Simulation summary

| formula | space group | case | functional | remark | result |
|---|---|---|---|---|---|
| bixbyite In2O3 | Ia-3 | Zn–vacancy complex (Zn_In–V_In) | HSE06 | the host may rearrange around Zn_In–v_In(+2); shallow levels aren't counted | highest stable charge 2 e |
| GaN | - | Cd–Li complex (Cd_Ga–Li_Ga) | HSE06 | the host may rearrange around Cd_Ga–Li_Ga(+1); shallow levels aren't counted | highest stable charge 1 e |
| monoclinic HfO2 | - | Ba–Sc complex (Ba_Hf–Sc_Hf) | HSE06 | the host may rearrange around Ba_Hf–Sc_Hf(0); shallow levels aren't counted | highest stable charge 0 e |
| alpha-quartz O2Si | - | C–vacancy complex (C_Si–V_O) | HSE06 | C_Si–v_O(+2) may not be converged; shallow levels aren't counted | highest stable charge 2 e |
| monoclinic ZrO2 | P21/c | Sr on Zr's site next to Sr on Zr's site | HSE06 | the host may rearrange around Sr_Zr–Sr_Zr(0); shallow levels aren't counted | highest stable charge 0 e |
| 4H-CSi | - | Ga–H complex (Ga_Si–H_i) | HSE06 | shallow levels aren't counted | highest stable charge 0 e; lowest stable charge -2 e |
| α-Al2O3 | - | F–O complex (F_O–O_i) | HSE06 | the host may rearrange around F_O–O_i(+2); shallow levels aren't counted | highest stable charge 2 e |
| ordered Hf0.5Zr0.5O2 | Pc | F–Ti complex (F_O–Ti_Hf), alloy in an ordered configuration | HSE06 | shallow levels aren't counted | highest stable charge 2 e; lowest stable charge -1 e |
| AlN | - | vacancy on the Al sublattice | HSE06 | v_Al can rearrange into a lower defect; shallow levels aren't counted | highest stable charge 1 e; lowest stable charge -3 e |
| β-Ga2O3 | C2/m | O vacancy | HSE06 | shallow levels aren't counted | highest stable charge 2 e; lowest stable charge 0 e |
| anatase O2Ti | - | substitutional Y on the Ti site | HSE06 | the host may rearrange around Y_Ti(+1); shallow levels aren't counted | highest stable charge 1 e |